{"formula": "a-SiO2 terminated by OH at an areal density of 4.1 nm⁻²", "case": "band of the antisymmetric Si-O stretch of OH bonded to Si (mixed with the bend of OH bonded to Si; one mode per cell) at the reacting site before the step O-H* + SiMe3Cl → O-SiMe3* + HCl, supercell cross-section 1.5 nm²", "xc": "r²SCAN+rVV10", "remark": "not checked against measurements; one small patch, and a learned potential made the glass", "infrared intensity (per cell, field normal to the surface) [km/mol]": 39}